Q: What does PBEsol give for orthorhombic Li<sub>4</sub>CaSc<sub>3</sub> (Cmmm, No. 65)?
A: The N(E) within ~0.4 eV of E<sub>F</sub> is 1.294 states/eV per atom, the Voigt–Reuss–Hill shear modulus is 16.98 GPa, the modulus of elasticity (Hill average) is 42.96 GPa, the max. Γ phonon freq. (computed cell) is 346.2 cm⁻¹, the ΔE<sub>mix</sub> vs. Cmmm Ca<sub>5</sub>Sc<sub>3</sub> and Cmmm Li<sub>5</sub>Sc<sub>3</sub> is -20.50 meV/atom and the Poisson's ratio (Hill) is 0.265.

Task: estimate the r2SCAN result for Sr4Rh2Au2CN (I4/mmm).
Answer: N(E) within ~0.4 eV of E<sub>F</sub> 0.300 states/eV per atom, Voigt–Reuss–Hill shear modulus 35.05 GPa, modulus of elasticity (Hill average) 90.25 GPa, ΔE<sub>mix</sub> vs. P4/mmm Sr<sub>2</sub>RhAuN and P4/mmm Sr<sub>2</sub>RhAuC -32.39 meV/atom, Poisson's ratio (Hill) 0.287 and polycrystalline P-wave velocity 4.028 km/s

Q: What does LDA give for Ta<sub>Ti</sub> in tetragonal TiRh<sub>3</sub>In<sub>2</sub> (P4/mmm, No. 123) (1/4 substitution)?
A: The N(E) within ~0.4 eV of E<sub>F</sub> is 0.636 states/eV per atom.

Q: What does r2SCAN give for Mg3IrCu2 (P-3m1)?
A: The N(E) within ~0.4 eV of E<sub>F</sub> is 0.299 states/eV per atom.

Task: estimate the PBEsol result for V<sub>Fe</sub><sup>×</sup> (site 1 of 3) in orthorhombic ScFeAl (Amm2, No. 38) (36-atom simulation cell).
Answer: N(E) within ~0.4 eV of E<sub>F</sub> 0.919 states/eV per atom, spin polarisation of the electronic states near the Fermi level -18.44 %, net spin magnetic moment per cell 13.1 Bohr magnetons and largest local magnetic moment (spin contribution) 1.624 Bohr magnetons

Task: estimate the HSE06 result for La substituting for Ba in BaMgAu2Al2 (P-3m1) (1 in 9).
Answer: N(E) within ~0.4 eV of E<sub>F</sub> 0.370 states/eV per atom

Task: estimate the HSE03 result for tetragonal Co<sub>4</sub>GaSe<sub>8</sub> (I-4m2, No. 119).
Answer: N(E) within ~0.4 eV of E<sub>F</sub> 0.338 states/eV per atom

Task: estimate the PBEsol result for Pb substituting for Ag (site 1 of 3) in Pd2Ag5 (C2/m) (1 in 20).
Answer: N(E) within ~0.4 eV of E<sub>F</sub> 0.308 states/eV per atom

Q: What does r2SCAN give for Ge<sub>Te</sub><sup>×</sup> (next to 3 Ag and 3 Sb) in rhombohedral Ag<sub>4</sub>GeSb<sub>3</sub>Te<sub>8</sub> (R-3m, No. 166) (32-atom simulation cell)?
A: The N(E) within ~0.4 eV of E<sub>F</sub> is 0.332 states/eV per atom.

Task: estimate the HSE06 result for Ta<sub>Nb</sub> in rhombohedral Hf<sub>3</sub>NbMo<sub>2</sub>N<sub>6</sub> (R3, No. 146) (1/4 substitution).
Answer: N(E) within ~0.4 eV of E<sub>F</sub> 0.207 states/eV per atom

Task: estimate the PBEsol result for rhombohedral Ti<sub>7</sub>C<sub>2</sub>N<sub>5</sub> (R-3m, No. 166).
Answer: N(E) within ~0.4 eV of E<sub>F</sub> 0.354 states/eV per atom

Q: What does rev-vdW-DF2 give for tetragonal Hf<sub>3</sub>Si<sub>2</sub> (P4/mbm, No. 127)?
A: The N(E) within ~0.4 eV of E<sub>F</sub> is 0.670 states/eV per atom.

Task: estimate the r2SCAN result for Ir<sub>Hf</sub><sup>×</sup> (next to 8 Zn) in orthorhombic Hf<sub>4</sub>IrZn<sub>3</sub> (Pmmm, No. 47) (32-atom simulation cell).
Answer: N(E) within ~0.4 eV of E<sub>F</sub> 0.596 states/eV per atom

Task: estimate the HSE12s result for O<sub>N</sub> in orthorhombic Ti<sub>4</sub>SiN<sub>2</sub> (Cmcm, No. 63) (1/12 substitution).
Answer: N(E) within ~0.4 eV of E<sub>F</sub> 0.377 states/eV per atom

Q: What does HSE06 give for Li substituting for Al in NiAl2O4 (I41/amd) (1 in 8)?
A: The N(E) within ~0.4 eV of E<sub>F</sub> is 0.071 states/eV per atom, the spin polarisation of the electronic states near the Fermi level is -99.98 %, the net spin magnetic moment per cell is 10 Bohr magnetons and the largest local magnetic moment (spin contribution) is 2.066 Bohr magnetons.

Task: estimate the r²SCAN+rVV10 result for V<sub>O</sub><sup>×</sup> (5-fold site) in cubic Mg<sub>6</sub>AlO<sub>8</sub> (Fm-3m, No. 225) (60-atom simulation cell).
Answer: N(E) within ~0.4 eV of E<sub>F</sub> 0.465 states/eV per atom